DFT results

reaction Pt(MeCp)(CH3)3(g) + 18 N2O(g) → Pt(s) + 9 CO2(g) + 8 H2(g) + 18 N2(g) by rev-vdW-DF2 (remark: this method missed its lab check, putting depositions too far uphill) → reaction energy from total electronic energies -40.57 eV, reaction free energy ΔG(T = 200 °C, pi = 1 bar for each gas) -52.95 eV, reaction free energy ΔG(T = 300 °C, pi = 1 bar for each gas) -55.07 eV, reaction free energy ΔG(T = 400 °C, pi = 1 bar for each gas) -57.25 eV
unsupported (100) nanosheet comprising 6 cationic layers of orthorhombic Pca21-HfO2, polar axis along c, 2 NH3 adsorbed on each surface per 25 Å² cell by HSE06 on r²SCAN+rVV10 geometries (remark: not checked against measurements; the bare film is only metastable; it may have no barrier to the lower form; sensitive to the arrangement of H; only metastable) → ionization energy shift with respect to the bare film (referenced to the bulk band edge, average of both faces) -3.84 eV
amorphous oxide of In and Zn in the atomic ratio 5:1, In atom (bonded to 5 O and 1 H; to 6 O without the defect; 2.01 Å from the defect) at an O vacancy holding one H (charge +1; as H on metal; the missing O was bonded to 3 In and 1 Zn; nearest metals In at 1.8 Å, In at 2.0 Å, Zn at 2.2 Å, In at 2.4 Å and In at 3.4 Å) by HSE06 on r²SCAN geometries (remark: such values missed their lab check, which had only other elements; a learned potential made the glass; includes a lasting rearrangement of the glass) → QCC C_Q for In-115 303 MHz
hafnon (hafnium silicate), Y atom occupying a Hf lattice site neighboring a La atom occupying a Hf lattice site, charge 0, spin 1, about C1 symmetry, nucleus: La with 8 O at 2.29 to 2.48 Å, part of the defect, 4.84 Å from the atom with the most spin by HSE06 (remark: the defect's images may have set the spin's place; the isotropic part lacks core polarization) → ¹³⁹La A-tensor principal component (smallest in magnitude) -0.73 MHz, principal ¹³⁹La hyperfine coupling of second-largest magnitude 12.3 MHz, largest-magnitude principal value of the ¹³⁹La hyperfine tensor 54.8 MHz
pristine hexagonal La2O3(0001), C atom (bonded to H and 2 C; one of 3 alike) of intact adsorbed pyridine, at a coverage of 0.83/nm² by HSE06 ΔSCF on r²SCAN+rVV10 geometries (remark: its lab check passed, but had no case like this; a little less sure, as it converged slowly) → EB(C 1s) (adsorbate-free surface E_vac = 0, calibrated to one experimental line) 290.46 eV
β-Ga2O3 (C2/m), Ge on Ga's site next to Mg on Ga's site, charge +1, spin 1/2, on the Ga site with 4 O at a mean 1.84 Å and the Ga site with 6 O at a mean 2.00 Å, about C1 symmetry, nucleus: Ga with 4 O at 1.82 to 1.91 Å, 3.27 Å from the atom with the most spin by r²SCAN on HSE06 geometries → atomic spin population (Voronoi partitioning) -0.004 electrons
amorphous oxide of In and Ga in the atomic ratio 3:1, Ga atom (neighbours O at 1.86, 1.87, 1.97 and 2.01 Å; H at 1.69 Å; nearest metal In at 3.19 Å; 1.69 Å from the defect) at an O vacancy holding one H (charge +1; as H on metal; the missing O was bonded to 3 In and 1 Ga; nearest metals Ga at 1.8 Å, In at 2.2 Å, In at 2.3 Å, In at 2.8 Å and Ga at 3.4 Å) by HSE06 ΔSCF on r²SCAN geometries (remark: not checked against measurements; a learned potential made the glass; without the cell's charged background, about 0.2 eV higher per unit of positive charge) → ΔEB(Ga 2p) with respect to the pristine-film Ga average -0.06 eV
amorphous In-Ga-Zn oxide (In:Ga:Zn = 1:3:6), O atom (bonded to 2 Ga and 1 Zn; 2.48 Å from the defect) at an O vacancy (charge 0; the missing O was bonded to 1 Ga and 3 Zn; nearest metals Ga at 1.4 Å, Zn at 1.7 Å, Zn at 1.8 Å, Zn at 2.5 Å and Zn at 3.5 Å) by HSE06 on r²SCAN geometries (remark: such values missed their lab check; a learned potential made the glass) → oxygen-17 quadrupolar coupling C_Q 5.13 MHz
atomic N adsorbed on AlN(0001), with OH on three in four of the top Al atoms and H2O on the rest, surface coverage 1.00 /nm² by r²SCAN+rVV10 (remark: the slab has an unscreened polarization field; the surface is metastable, as it has a lower form; at best metastable, as a reacted form is lower in r2SCAN+rVV10) → shortest nonbonded N···H distance between adsorbate N and surface H 2.51 Å
interstitial C near the interface of SiO2 on Si3N4, 1.3 Å into the amorphous SiO2 from interface 2, bonded to 1 N + 1 O + 1 Si at charge +2, bonded to 1 O + 2 Si at charge -2 by TASK (remark: one site in one model; a metastable level in HSE06; its depth differs with its charge; the same calculation in HSE06 missed its lab check) → thermodynamic transition level ε(+2/+1) relative to the valence band maximum of amorphous Si3N4 0.05 eV
reaction TiCpCl3* → Ti(cyclo[CCHCHCHCH])Cl3* + H* on Al-terminated Al3Ti(110) precovered with 7.1 CH3 per nm², cell cross-section 1.4 nm^2 by harmonic transition-state theory on r²SCAN+rVV10//rev-vdW-DF2 (remark: the same calculation in rev-vdW-DF2 missed its lab check on clean surfaces' barriers; an adsorbed state may be short-lived; the layer has a lower arrangement that the search missed; the search may have missed a lower arrangement of the layer; the layer is metastable; may be too fast, as any rise to the separated fragments isn't counted) → log10 k_fwd (s⁻¹) at 200 °C -8.1, log10 k_fwd (s⁻¹) at 300 °C -4.5, log10 k_fwd (s⁻¹) at 400 °C -2.0
aqueous-phase reaction of H2O with SiH(SiH3)2-SiH3 (Si cluster model) that breaks the Si-Si bond, no additional explicit waters, 1 M etchant, direct pathway without adduct formation by r²SCAN-D4/SMD//B3LYP-D4 (remark: this method missed its lab check) → G(reactant complex) − G(separated reactants) at 25 °C 9.4 kJ/mol, relative free energy of the transition state with respect to the separated reactants, Si-O forms, Si-Si breaks and H transfers, 25 °C 179.9 kJ/mol, Gibbs free energy of the product complex relative to the separated reactants at 25 °C -25.6 kJ/mol
Cu(dmap)2 + OH → Cu(CH3N(CH3)CH2C(CH3)O)(dmap) + H2O in the gas phase, dmap: 1-dimethylamino-2-propoxide by PBE0-D3(BJ)//ωB97X-D3(BJ) (remark: the same calculation in ωB97M-V missed its lab check on transition metals' reaction enthalpies) → molar reaction enthalpy ΔrH at T = 298 K -193.6 kJ/mol
bare Si0.5Ge0.5(100) slab with surface dimers buckled in a p(2 × 2) pattern, Hf atom (bonded to 4 N, and to 2 Ge of the surface) of intact adsorbed Hf(NMe2)4, at a coverage of 0.82/nm² by r²SCAN ΔSCF on r²SCAN+rVV10 geometries (remark: not checked against measurements; one random arrangement of the alloy; a bond of the surface opens; less sure for a transition metal in a compound) → initial-state Hf 4f7/2 CLS referenced to Hf bonded to 4 N in Hf(NMe2)4 vapor 2.73 eV
cleavage of the Ti–O bond by HCl in water for the Ti(OH)2F-OTi(OH)3 cluster model of TiO2, 3 further explicit waters, etchant at 1 mol/L, its parts already together, a second alternative to the lowest path found, a path on which the metal first binds the new group by r²SCAN-D4/SMD//B3LYP-D4 (remark: this method missed its lab check; the metal has fewer neighbors than in many solids, so may react far more easily than its film; the metal may hold too few waters; ωB97M-V's barriers on metals are below measured ones; forms with a further bridge, which can be much lower, were left out) → ΔG‡(25 °C, largest rise from reactants or any earlier minimum) 45.9 kJ/mol
SiHCl3 adsorbed on Si-terminated Mo3Si(110) precovered with 16.3 O per nm², 1.35 nm² cell by rev-vdW-DF2 (remark: this method missed its lab check on clean surfaces; the surface itself rearranges; the layer rearranges into a lower form than its reference; the search may have missed a lower arrangement of the layer; may include a further rebuilding of the surface) → adsorption energy, with more negative values meaning stronger binding -0.40 eV